Calculated properties

substrate-free ZrO$_2$ film with a thickness of 6 cation layers, cut parallel to the (111) plane of the polar Pca21 crystal, polar axis c, 1 × (OH⁻ on +P face, H⁺ on −P face) per 46 Å² cell, 2 Al on Zr sites and 1 O vacancy per cell, dopants in the central cation layers
functional: r2SCAN+rVV10
remark: not checked against measurements; sensitive to the arrangement of H; the k-mesh can miss a band edge
ionization potential E$_{vac}$ − E$_{VBM}$ at the positively polarized surface: 6.53 eV
ionization potential (IP) of the negative polar face: 5.81 eV
χ (P⁺ surface): 2.55 eV
electron affinity of the negative polar surface: 1.83 eV
calculated band gap (counting any surface states): 3.98 eV

unsupported 6-cation-layer Hf$_{0.5}$Zr$_{0.5}$O$_2$ (100) slab cleaved from the centrosymmetric orthorhombic Pbcn phase, 1 NH-for-O substitution(s) per 30 Å² surface cell on each side, layer-by-layer Hf/Zr ordering, indices of the 4.9 × 5.7 × 5.2 Å bulk cell
functional: one-shot HSE06 on r2SCAN+rVV10 orbitals and geometries
remark: not checked against measurements; it may have no barrier to the lower form; sensitive to the arrangement of H; only metastable; the k-mesh can miss a band edge
average ionization potential of the two surfaces: 6.75 eV
electron affinity E$_{vac}$ − E$_C$ (avg. of both sides): 1.80 eV
calculated band gap (counting any surface states): 4.95 eV

free-standing (100)-cut slab of CaF₂-type CeO$_2$ (Fm-3m) containing 6 cation planes, after in-plane lattice relaxation, areas referred to the as-cut slab, bare surfaces
functional: HSE06 on r2SCAN+rVV10 geometries
remark: this method missed its lab check; the k-mesh can miss a band edge
ionisation energy I from bulk E$_v$ (mean of top and bottom faces): 8.47 eV

free-standing (001) slab of monoclinic (P21/c) ZrO$_2$ with 6 cation layers, 2×1, no adsorbates, 2 Sm_Zr + 1 V_O / 54 Å², dopants mid-film
functional: r2SCAN+rVV10
remark: not checked against measurements; the doped film is only metastable; the k-mesh can miss a band edge; 4f levels left out
ionisation energy I measured to the upper of the slab's two vacuum levels: 8.14 eV
IE (lower-E$_{vac}$ face): 7.55 eV
electron affinity of the surface with the higher vacuum level: 4.51 eV
electron affinity of the surface with the lower vacuum level: 3.93 eV
calculated band gap (counting any surface states): 3.62 eV

free-standing (111) slab of monoclinic (P21/c) Hf$_{0.5}$Zr$_{0.5}$O$_2$ with 6 cation layers, Hf and Zr on alternating cation planes, unpassivated surfaces, 2 Gd_Hf and 1 V_O per 49 Å² supercell, dopants in the next-to-outermost cation layer
functional: one-shot HSE06 on r2SCAN+rVV10 orbitals and geometries
remark: not checked against measurements; the k-mesh can miss a band edge; 4f levels left out
depth of the valence band maximum below the vacuum level of the face near the dopants: 7.12 eV
ionisation potential of the surface furthest from the dopants: 7.92 eV
depth of the conduction band minimum below the vacuum level of the face near the dopants: 2.14 eV
electron affinity of the far surface: 2.94 eV
calculated band gap (counting any surface states): 4.98 eV

free-standing (001) slab of monoclinic (P21/c) Hf$_{0.5}$Zr$_{0.5}$O$_2$ with 6 cation layers, Hf–Zr plane-alternated film, 2×1 periodicity, bare, 2 Y_Hf and 1 V_O per cell of area 53 Å², dopants in the middle layers
functional: r2SCAN+rVV10
remark: not checked against measurements; the k-mesh can miss a band edge
surface ionization energy, face with the higher undoped-film vacuum level: 7.96 eV
IE at the face with the lower vacuum level in the undoped film: 7.34 eV
χ, face with the higher vacuum level pre-doping: 3.97 eV
EA, face with the lower undoped vacuum level: 3.35 eV
calculated band gap (counting any surface states): 3.98 eV

(100) slab in vacuum with 7 cation layers cleaved from bulk rock-salt MgO (space group Fm-3m), unterminated 3×3 slab cell, 79 Å², 1 Be replacing Mg, dopants in the middle of the slab
functional: one-shot HSE06 on r2SCAN+rVV10 orbitals and geometries
remark: not checked against measurements; the k-mesh can miss a band edge
ionisation energy I measured to the upper of the slab's two vacuum levels: 6.28 eV
IE (lower-E$_{vac}$ face): 5.95 eV
electron affinity of the surface with the higher vacuum level: 1.46 eV
electron affinity of the surface with the lower vacuum level: 1.14 eV
calculated band gap (counting any surface states): 4.82 eV

unsupported ultrathin film of alpha-phase Al$_2$O$_3$ (corundum, R$\bar{3}$c) consisting of 7 cation layers parallel to (0001), Miller indices for a 4.8 × 4.8 × 13.0 Å cell, 2×2 supercell, unpassivated, 2 Mg_Al + 1 V_O per 78 Å² cell, dopants in the subsurface cation layer
functional: r2SCAN+rVV10
remark: not checked against measurements; the k-mesh can miss a band edge
depth of the valence band maximum below the vacuum level of the face near the dopants: 6.54 eV
ionisation potential of the surface furthest from the dopants: 6.65 eV
depth of the conduction band minimum below the vacuum level of the face near the dopants: 2.10 eV
electron affinity of the far surface: 2.22 eV
calculated band gap (counting any surface states): 4.43 eV